DFT results

Crystal, Space group, System, Functional, Remark, Result
Ga₆InP₅As₂, "R3m, No. 160", "neutral v_{P} (site 1 of 5), 42-atom cell", r²SCAN+D3(BJ), "doubtful: the moment doesn't fit the electron count, so bands are partly filled on this k-mesh", calculated gap between filled and empty levels 0.000 eV
VMn3Te8, -, "neutral V-on-Mn antisite in a sheet, 36-atom cell", HSE06 hybrid DFT, "doubtful: the moment doesn't fit the electron count, so bands are partly filled on this k-mesh", calculated gap between filled and empty levels 0.000 eV; net spin moment of the cell 30.94 μB; largest spin moment on one atom 3.954 μB
Cu2NiSnO4, P2/m, "neutral Ni vacancy, 32-atom cell", DFT (PBEsol), -, calculated gap between filled and empty levels 0.000 eV
Y₄Sb₃Bi, "Pm-3m, No. 221", "neutral Sb_{Bi}, 32-atom cell", AM05, -, calculated gap between filled and empty levels 0.000 eV
ordered Mg₀.₅Zn₀.₅SiP₂, "I-4, No. 82", "Au_{Mg}, 1 in 5", LC-ωPBE, -, calculated gap between filled and empty levels 4.501 eV; net spin moment of the cell 1 μB; largest spin moment on one atom 0.249 μB
Nb₆Mg₃O₁₁, "P-3m1, No. 164", "Li_{Nb}, 1 in 12", DFT (PBEsol), -, calculated gap between filled and empty levels 0.000 eV
Ga₂GeO₅, "Pnnm, No. 58", "Cd_{Ga} (6-fold site), 1 in 8", HSEsol, -, calculated gap between filled and empty levels 0.000 eV
LiNbO2, P63/mmc, "Mn substituting for Nb, 1 in 8", HSEsol, -, calculated gap between filled and empty levels 0.493 eV; net spin moment of the cell 2 μB; largest spin moment on one atom 3.825 μB
In4Ga3As7, P1, "neutral As-on-Ga antisite (site 2 of 3), 28-atom cell", HSE06 hybrid DFT, -, calculated gap between filled and empty levels 0.000 eV
Al₂In₂BAs₅, "R3m, No. 160", "neutral v_{In} (site 1 of 2), 40-atom cell", TM, "doubtful: the moment doesn't fit the electron count, so bands are partly filled on this k-mesh", calculated gap between filled and empty levels 0.000 eV
PtVSe₄, -, "P_{Se} (site 3 of 4) in a sheet, 6.25% P", DFT (PBEsol), "doubtful: the moment doesn't fit the electron count, so bands are partly filled on this k-mesh", calculated gap between filled and empty levels 0.000 eV
Tm₂Ba₃O₅Cl₂, "I4/mmm, No. 139", -, r2SCAN meta-GGA, -, calculated gap between filled and empty levels 1.456 eV
Al₃In₃PSb₅, "P3m1, No. 156", "neutral Sb_{In} (next to 4 Sb), 36-atom cell", HSE06 hybrid DFT, -, calculated gap between filled and empty levels 0.000 eV; net spin moment of the cell 0.000 μB; largest spin moment on one atom 0.000 μB
Ga7AlP2Sb6, Cm, "Ge substituting for Ga (site 4 of 7), 1 in 21", r²SCAN+D3(BJ)-ATM, "doubtful: the moment doesn't fit the electron count, so bands are partly filled on this k-mesh", calculated gap between filled and empty levels 0.000 eV
enargite Cu₃AsS₄, -, -, HSE06 hybrid DFT, -, calculated gap between filled and empty levels 1.285 eV
ordered MoS₁.₅Se₀.₅, "R3m, No. 160", -, optB88-vdW, -, calculated gap between filled and empty levels 0.124 eV
SrTa₂O₆ (strontium metatantalate), "P4/mmm, No. 123", "neutral v_{Ta}, 36-atom cell", HSE06 hybrid DFT, -, calculated gap between filled and empty levels 2.699 eV; net spin moment of the cell 1 μB; largest spin moment on one atom 0.307 μB
In3Ga2AlSb6, Pmm2, "Sn substituting for Sb (site 5 of 6), 1 in 12", r²SCAN+SOC, -, calculated gap between filled and empty levels 0.000 eV
MnS₂ (manganese disulfide), -, "neutral v_{Mn} in a sheet, 36-atom cell", HISS, -, calculated gap between filled and empty levels 0.000 eV; net spin moment of the cell 29 μB; largest spin moment on one atom 3.627 μB
Ba3Al2Sn3, P21/m, "La substituting for Ba (9-fold site), 1 in 12", HSE06 hybrid DFT, -, calculated gap between filled and empty levels 0.000 eV
Sn3Ge5Si6, P1, "Ga substituting for Sn (next to 1 Ge, 1 Si and 2 Sn), 1 in 6", optB86b-vdW, -, calculated gap between filled and empty levels 0.000 eV
Pb₂CoWO₆ (lead cobalt tungstate), "C2/m, No. 12", "vanadium substituting for tungsten, 1 in 4", EV93, not the ground state, calculated gap between filled and empty levels 0.000 eV
CuInTe2, I-42d, "S substituting for Te, 1 in 16", DFT (PBEsol), -, calculated gap between filled and empty levels 0.025 eV
vysotskite (palladium(II) sulfide), -, "Sb_{Pd} (site 2 of 3), 12.5% Sb", BLYP, -, calculated gap between filled and empty levels 0.000 eV
ordered GaP₀.₂As₀.₆Sb₀.₂, "R3m, No. 160", "Si_{As} (site 1 of 3), 1 in 12", OFR2, "doubtful: the moment doesn't fit the electron count, so bands are partly filled on this k-mesh", calculated gap between filled and empty levels 0.000 eV
Al₂In₅As₄Sb₃, "Cm, No. 8", "neutral v_{Sb} (next to 1 Al and 3 In), 28-atom cell", DFT-LDA, -, calculated gap between filled and empty levels 0.000 eV
Al₄Ga₂N₃P₃, "Cm, No. 8", "neutral v_{Ga} (3-fold site), 24-atom cell", DD-RSH-CAM, -, calculated gap between filled and empty levels 0.000 eV; largest spin moment on one atom 0.410 μB
InSiTe3, P-31m, "Bi substituting for Si, 8.33% Bi", r²SCAN+D3(BJ), -, calculated gap between filled and empty levels 0.000 eV
Ba₅P₄, "Cmce, No. 64", "Ge_{P} (next to 1 P), 1 in 16", DSH, -, calculated gap between filled and empty levels 0.743 eV; net spin moment of the cell 1 μB; largest spin moment on one atom 0.176 μB
Sc4H11F, Cm, -, r2SCAN meta-GGA, -, calculated gap between filled and empty levels 0.149 eV
Ga₆InSb₇, "P1, No. 1", "neutral v_{Ga} (site 3 of 6), 28-atom cell", DFT (PBEsol), -, calculated gap between filled and empty levels 0.000 eV
AuCaP, "P6₃/mmc, No. 194", -, r2SCAN meta-GGA, -, calculated gap between filled and empty levels 0.000 eV